DFT results

CePd₂Sn₂ (P2₁/m); DFT (r2SCAN); ωp 3.89 eV; RMS Fermi velocity 4.75 ×10⁵ m/s; ρλ 16.2 ×10⁻¹⁶ Ω m²; ħω_p,min 3.24 eV; max. plasma freq. 4.51 eV; electrical resistivity times electron mean free path (ρ·λ) for transport along the best axis 12.1 ×10⁻¹⁶ Ω m²
Cs₂NbBr₆ (Fm3̄m); r2SCAN+rVV10; modulus of the niobium nuclear quadrupole coupling e²Qq/h 107 MHz; highest NQR transition frequency for Nb 17.9 MHz; zz component of the Br electric-field-gradient tensor in its principal axis system 16.5 ×10²¹ V/m²; electric field gradient asymmetry η at the bromine nucleus 0.36; modulus of the bromine nuclear quadrupole coupling e²Qq/h 123 MHz; highest NQR transition frequency for Br 62.8 MHz
L21 Au₂MnIn; DFT (r2SCAN); ε2^inter(0.5 eV) 50; ε2^inter(0.75 eV) 23; ε2^inter(1 eV) 27; ε2^inter(1.25 eV) 20; ε2^inter(1.5 eV) 12; ε2^inter(2 eV) 13
V₅Se₄S₄ (C2/m); DFT (r2SCAN); elastic stiffness C44 55.9 GPa; elastic stiffness C55 50.8 GPa; elastic stiffness C66 39.8 GPa; elastic stiffness C15 -7.8 GPa; elastic stiffness C25 6.9 GPa; elastic stiffness C35 -9.0 GPa
SrPd₅P₂ (Immm); DFT (r2SCAN); ωp 3.37 eV; RMS Fermi velocity 3.26 ×10⁵ m/s; ρλ 16.3 ×10⁻¹⁶ Ω m²; ħω_p,min 2.76 eV; max. plasma freq. 4.10 eV; electrical resistivity times electron mean free path (ρ·λ) for transport along the best axis 11.7 ×10⁻¹⁶ Ω m²
CaAu₄Zn₂ (I4/mmm); DFT (r2SCAN); average QTAIM charge of Ca 1.46 e; average QTAIM charge of Au -0.62 e; average QTAIM charge of Zn 0.52 e
Ba₂AsI (R3̄m); r2SCAN+rVV10; average electron effective mass 0.44 m₀
UN (R3̄m); DFT (r2SCAN); N(EF) 0.60 per eV per atom
C12H16F6N2O4V2 (P-1); r2SCAN+rVV10; me* (DOS) 10 m₀; effective density of states in the conduction band at room temperature 8.2e+20 cm^-3; energy of the next same-spin conduction band above the lowest conduction band 0.00 eV; density of states effective mass of holes 27 m₀; Nv at room temperature 3.4e+21 cm^-3; separation of the two highest valence bands in the VBM spin channel 0.00 eV
K₂LiGaAs₂ (Cmce); r2SCAN shifted to the HSE06 gap; n(0) 2.73; high-frequency relative permittivity 7.45; n(589 nm) 3.27; Δn(λ → ∞) 0.213; refractive-index anisotropy at 589 nm 0.232; threshold energy for direct absorption of 1 per micrometer 1.69 eV
Ba₂Sr₄Bi₃O₂ (I4/mmm); r2SCAN+rVV10; N(EF) 0.49 per eV per atom
NaInGa₂I₄ (P2/m); r2SCAN+rVV10; number of 5p electrons per iodine atom in filled states 5.3; centre of gravity of the occupied I 5p states with respect to the top of the valence band -3.20 eV
URh₅Zn₂ (I4/mmm); DFT (r2SCAN); number of 3d electrons per zinc atom in filled states 10; occupied Zn 3d band centre relative to EF -7.24 eV
Na3Ba2USe6 (C2/m); r2SCAN+rVV10 shifted to the HSE06 gap; 589 nm refractive index for polarization 40° off the c-axis 2.58; refractive index along the b axis at 589 nm 2.62; n (λ = 589 nm, E at 18° to a) 2.64
CdZnGa₄S₈ (P4̄); DFT (r2SCAN); hole effective mass in the ab plane 1.3 m₀; c-axis hole effective mass 1.2 m₀
RbLaCuO₃ (C2/m); DFT (r2SCAN); hole eff. mass (b direction) 0.29 m₀; hole eff. mass (a direction) 13 m₀
Zr₂Cr₄Co₃C₃ (C2/c); DFT (r2SCAN); formation energy from the elements -0.21 eV atom⁻¹
Yb₃Pt₂Ga₉ (Immm); DFT (r2SCAN) (remark: metallic, and in good metals electrons carry most of the heat); B/G 1.62; longitudinal sound velocity vL 4.04 km s⁻¹; transverse speed of sound 2.35 km s⁻¹; mean acoustic wave velocity 2.61 km s⁻¹; Debye temperature TD 297 K; κL,min 0.71 W/m-K
TiMo₁₅ (Cmmm); DFT (r2SCAN); formation energy from the elements -0.05 eV atom⁻¹
ZrSnSe2 (R-3m); r2SCAN+rVV10; 450 nm reflectance 45 %; 550 nm reflectance 51 %; 633 nm reflectance 46 %; 650 nm reflectance 44 %
Cs2SnGeBr6 (Fm-3m), 119Sn Mössbauer spectrum; r2SCAN+rVV10; Sn Mössbauer shift δ (w.r.t. CaSnO₃ or SnO₂) 3.95 mm/s; nuclear quadrupole splitting of Sn 0.00 mm/s
K₂VCl₄F (P4/mmm); r2SCAN+U+rVV10; separation of the two highest valence bands in the VBM spin channel 0.00 eV
K₂Zr(PO₄)₂ (P3̄); DFT (r2SCAN); atomic volume 16.1 Å³/atom
CaMn₂Si₂C (P4/mmm); DFT (r2SCAN); formation energy from the elements -0.27 eV atom⁻¹
RbLiPaCl₆ (P3̄1c); r2SCAN+rVV10 shifted to the HSE06 gap; real part of the refractive index at 589 nm with the electric field perpendicular to c 1.64; refractive index along the c axis at 589 nm 1.63
CsPbInSe₃ (Cmcm); r2SCAN+rVV10; calculated direct gap Eg,dir with spin-orbit coupling included 1.52 eV
Y₃In₃Al₂ (Cmcm); DFT (r2SCAN); formation energy from the elements -0.55 eV atom⁻¹
Sc4Ni3Ir (Pmmm); DFT (r2SCAN); elastic stiffness C44 42.1 GPa; elastic stiffness C55 57.5 GPa; elastic stiffness C66 59.1 GPa
Ta₅W₄Ru (P4/mmm); DFT (r2SCAN); Ta-5d N(EF) per eV per Ta atom 0.30; W-5d N(EF) per eV per W atom 0.50; Ru-4d N(EF) per eV per Ru atom 0.33
Sr₃AuGa₃Ge₂ (P6̄2m); DFT (r2SCAN); 450 nm reflectance 52 %; 550 nm reflectance 63 %; 633 nm reflectance 64 %; 650 nm reflectance 63 %
YWB₄ (Pbam); DFT (r2SCAN); electron mass parallel to the c-axis 0.42 m₀; electron effective mass along the a axis 0.50 m₀; electron effective mass along b 0.70 m₀
KNb13O33 (C2/m); DFT (r2SCAN); number of 3p electrons per potassium atom in filled states 6.0; centre of gravity of the occupied K 3p states with respect to the top of the valence band -11.72 eV; number of 4d electrons per niobium atom in filled states 2.5; centre of gravity of the occupied Nb 4d states with respect to the top of the valence band -3.87 eV; number of 2p electrons per oxygen atom in filled states 4.8; centre of gravity of the occupied O 2p states with respect to the top of the valence band -2.59 eV